We ran RPBE on B diffusion along the coincidence interface of Cu(111) with Ru(0001) (matched at 13:12 surface cells, rotated by 16.1°, Ru strained by -2.7% and -2.7%) (remark: the same calculation in r2SCAN missed its lab check; an idealized interface) and found that its activation energy including any defect formation (along [-101]) is 0.78 eV, its activation energy including any defect formation (along [1-21]) is 0.78 eV, its activation energy in the easiest direction minus the bulk's is -0.10 eV and its activation energy in the easiest direction minus the bulk's, plus the segregation energy is -1.84 eV.
We ran RPBE on W diffusion along the Σ9 (221)[1-10] symmetric tilt grain boundary in bcc Mo (remark: the same calculation in r2SCAN missed its lab check) and found that its activation energy including any defect formation (along [1-10]) is 1.57 eV, its activation energy including any defect formation (along [11-4]) is 2.64 eV, its activation energy in the easiest direction minus the bulk's is -2.64 eV and its activation energy in the easiest direction minus the bulk's, plus the segregation energy is -2.64 eV.
When O bulk diffusion in W (bcc) is calculated with r2SCAN (remark: this method missed its lab check), the activation energy including any defect formation is 0.17 eV.
We ran RPBE on Cl diffusion along the coincidence interface of Mo(001) with TiN(001) (commensurate 8:9 interface supercell, rotated 45°, TiN strained -0.7%/-0.7%) (remark: the same calculation in r2SCAN missed its lab check; an idealized interface) and found that its activation energy including any defect formation (along [010]) is 2.28 eV, its activation energy including any defect formation (along [-100]) is 2.28 eV, its activation energy in the easiest direction minus the bulk's is -0.72 eV and its activation energy in the easiest direction minus the bulk's, plus the segregation energy is -3.63 eV.
We ran PBEsol on Co diffusion along the coincidence interface of Ru(0001) with N-terminated TiN(111) (matched at 16:13 surface cells, rotated by 13.9°, TiN strained by 0.3% and 0.3%) (remark: the same calculation in r2SCAN missed its lab check; an idealized interface) and found that its activation energy including any defect formation (along [2-1-10]) is 3.29 eV, its activation energy including any defect formation (along [01-10]) is 3.29 eV, its activation energy in the easiest direction minus the bulk's is -1.90 eV and its activation energy in the easiest direction minus the bulk's, plus the segregation energy is -2.12 eV.
We ran RPBE on Co diffusion along the Σ11 (332)[1-10] symmetric tilt grain boundary in fcc Cu (remark: the same calculation in r2SCAN missed its lab check) and found that its activation energy including any defect formation (along [1-10]) is 1.16 eV, its activation energy including any defect formation (along [11-3]) is 1.34 eV, its activation energy in the easiest direction minus the bulk's is -0.68 eV and its activation energy in the easiest direction minus the bulk's, plus the segregation energy is -0.68 eV.
We ran PBEsol on Mg diffusion along the Σ19 (331)[1-10] symmetric tilt grain boundary in fcc Al (remark: the same calculation in r2SCAN missed its lab check) and found that its activation energy including any defect formation (along [1-10]) is 0.99 eV and its activation energy including any defect formation (along [11-6]) is 1.27 eV.
When Si diffusion along the Σ3(111)[11̄0] symmetric tilt GB in fcc Ir is calculated with PBEsol (remark: the same calculation in r2SCAN missed its lab check), the activation energy including any defect formation (along [1-10]) is 3.28 eV, the activation energy including any defect formation (along [11-2]) is 3.28 eV, the activation energy in the easiest direction minus the bulk's is -0.33 eV and the activation energy in the easiest direction minus the bulk's, plus the segregation energy is -0.46 eV.
We ran RPBE on Pt diffusion along the coincidence interface of Rh(111) with Al-terminated α-Al2O3(0001) (matched at 3:1 surface cells, rotated by 30°, Al2O3 strained by -2.2% and -2.2%) (remark: the same calculation in r2SCAN missed its lab check; an idealized interface; the cell's two interfaces act on each other across the thin layer) and found that its activation energy including any defect formation (along [-101]) is 2.33 eV, its activation energy including any defect formation (along [1-21]) is 2.33 eV, its activation energy in the easiest direction minus the bulk's is -1.02 eV and its activation energy in the easiest direction minus the bulk's, plus the segregation energy is -1.04 eV.
When interphase-boundary diffusion of Ru along coincidence-matched Cu(111)/β-Si₃N₄(0001) (commensurate 9:1 interface supercell, rotated 0°, Si₃N₄ strained -0.3%/-0.3%) is calculated with RPBE (remark: the same calculation in r2SCAN missed its lab check; an idealized interface), the activation energy including any defect formation (along [-101]) is 2.17 eV and the activation energy including any defect formation (along [1-21]) is 2.17 eV.
We ran RPBE on volume diffusion of antimony in ruthenium (remark: the same calculation in r2SCAN missed its lab check) and found that its activation energy including any defect formation is 4.40 eV.
We ran PBEsol on Cu self-diffusion along the coincidence interface of Cu(111) with N-terminated TiN(111) (commensurate 4:3 interface supercell, rotated 30°, TiN strained -2.4%/-2.4%) (remark: the same calculation in r2SCAN missed its lab check; an idealized interface) and found that its activation energy including any defect formation (along [-101]) is 1.02 eV and its activation energy including any defect formation (along [1-21]) is 1.02 eV.
When W diffusion along the Σ3(112)[11̄0] symmetric tilt GB in fcc Rh is calculated with PBEsol (remark: the same calculation in r2SCAN missed its lab check), the activation energy including any defect formation (along [1-10]) is 3.03 eV, the activation energy including any defect formation (along [11-1]) is 3.12 eV, the activation energy in the easiest direction minus the bulk's is -1.41 eV and the activation energy in the easiest direction minus the bulk's, plus the segregation energy is -1.48 eV.
When Al diffusion along the coincidence interface of Rh(111) with β-Si3N4(0001) (matched at 25:3 surface cells, rotated by 30°, Si3N4 strained by 2% and 2%) is calculated with PBEsol (remark: the same calculation in r2SCAN missed its lab check; an idealized interface), the activation energy including any defect formation (along [-101]) is 2.68 eV, the activation energy including any defect formation (along [1-21]) is 2.68 eV, the activation energy in the easiest direction minus the bulk's is -1.13 eV and the activation energy in the easiest direction minus the bulk's, plus the segregation energy is -1.52 eV.
When O diffusion along the coincidence interface of Ir(111) with bcc Ta(110) (heterointerface cell of 6:5 surface cells at 19.5°, Ta lattice strained to fit by 0.8% and -1.3%) is calculated with r2SCAN (remark: this method missed its lab check; an idealized interface; metastable, as the host can rebuild around the defect; the defect probably lies lower away from the interface), the activation energy including any defect formation (along [-101]) is 0.07 eV, the activation energy including any defect formation (along [1-21]) is 3.63 eV, the activation energy in the easiest direction minus the bulk's is -2.79 eV and the activation energy in the easiest direction minus the bulk's, plus the segregation energy is -5.76 eV.
We ran RPBE on Co diffusion along the coincidence interface of Cu(111) with N-terminated wurtzite AlN(000-1) (commensurate 13:9 interface supercell, rotated 13.9°, AlN strained -2.2%/-2.2%) (remark: the same calculation in r2SCAN missed its lab check; an idealized interface; may depend on the cell's width; the cell's two interfaces act on each other across the thin layer) and found that its activation energy including any defect formation (along [-101]) is 0.87 eV, its activation energy including any defect formation (along [1-21]) is 0.87 eV, its activation energy in the easiest direction minus the bulk's is -0.98 eV and its activation energy in the easiest direction minus the bulk's, plus the segregation energy is -1.03 eV.
We ran RPBE on Zn diffusion along the coincidence interface of Rh(111) with O-terminated α-quartz SiO2(0001) (matched at 13:4 surface cells, rotated by 13.9°, SiO2 strained by -1.5% and -1.5%) (remark: the same calculation in r2SCAN missed its lab check; an idealized interface) and found that its activation energy including any defect formation (along [-101]) is 1.76 eV, its activation energy including any defect formation (along [1-21]) is 1.76 eV, its activation energy in the easiest direction minus the bulk's is -1.49 eV and its activation energy in the easiest direction minus the bulk's, plus the segregation energy is -2.42 eV.
We ran PBEsol on Y migration along the Ti-terminated Rh(111)/TiN(111) coincidence interface (commensurate 16:13 interface supercell, rotated 13.9°, TiN strained -0.4%/-0.4%) (remark: the same calculation in r2SCAN missed its lab check; an idealized interface) and found that its activation energy including any defect formation (along [-101]) is 3.14 eV, its activation energy including any defect formation (along [1-21]) is 3.14 eV, its activation energy in the easiest direction minus the bulk's is -0.33 eV and its activation energy in the easiest direction minus the bulk's, plus the segregation energy is -0.62 eV.
When Ge interface diffusion at the Cu(111) ∥ TaN(0001) CSL interface (WC-type TaN, N termination) (commensurate 4:3 interface supercell, rotated 30°, TaN strained -0.6%/-0.6%) is calculated with r2SCAN (remark: this method missed its lab check; an idealized interface), the activation energy including any defect formation (along [-101]) is 1.23 eV, the activation energy including any defect formation (along [1-21]) is 1.23 eV, the activation energy in the easiest direction minus the bulk's is -0.52 eV and the activation energy in the easiest direction minus the bulk's, plus the segregation energy is -0.54 eV.
When B interface diffusion at the Rh(111) ∥ TaN(0001) CSL interface (WC-type TaN, N termination) (commensurate 16:13 interface supercell, rotated 13.9°, TaN strained 1.5%/1.5%) is calculated with PBEsol (remark: the same calculation in r2SCAN missed its lab check; an idealized interface), the activation energy including any defect formation (along [-101]) is 1.75 eV, the activation energy including any defect formation (along [1-21]) is 1.75 eV, the activation energy in the easiest direction minus the bulk's is -0.56 eV and the activation energy in the easiest direction minus the bulk's, plus the segregation energy is -0.84 eV.
When C diffusion along the coincidence interface of Ir(111) with N-terminated wurtzite AlN(000-1) (matched at 4:3 surface cells, rotated by 30°, AlN strained by 1% and 1%) is calculated with RPBE (remark: the same calculation in r2SCAN missed its lab check; an idealized interface), the activation energy including any defect formation (along [-101]) is 0.88 eV, the activation energy including any defect formation (along [1-21]) is 0.88 eV, the activation energy in the easiest direction minus the bulk's is -0.61 eV and the activation energy in the easiest direction minus the bulk's, plus the segregation energy is -2.06 eV.
We ran RPBE on Zn diffusion along the coincidence interface of Ru(0001) with Si-terminated 3C-SiC(111) (commensurate 4:3 interface supercell, rotated 30°, SiC strained 1.4%/1.4%) (remark: the same calculation in r2SCAN missed its lab check; an idealized interface) and found that its activation energy including any defect formation (along [2-1-10]) is 3.45 eV, its activation energy including any defect formation (along [01-10]) is 3.45 eV, its activation energy in the easiest direction minus the bulk's is -0.96 eV and its activation energy in the easiest direction minus the bulk's, plus the segregation energy is -1.67 eV.
We ran r2SCAN on Th diffusion along the coincidence interface of Ir(111) with N-terminated WC-type TaN(0001) (matched at 16:13 surface cells, rotated by 13.9°, TaN strained by 2.7% and 2.7%) (remark: this method missed its lab check; an idealized interface) and found that its activation energy including any defect formation (along [1-21]) is 4.20 eV.
When Ti migration along the N-terminated Ir(111)/TiN(111) coincidence interface (commensurate 16:13 interface supercell, rotated 13.9°, TiN strained 0.8%/0.8%) is calculated with RPBE (remark: the same calculation in r2SCAN missed its lab check; an idealized interface), the activation energy including any defect formation (along [-101]) is 2.19 eV, the activation energy including any defect formation (along [1-21]) is 2.19 eV, the activation energy in the easiest direction minus the bulk's is -1.97 eV and the activation energy in the easiest direction minus the bulk's, plus the segregation energy is -3.16 eV.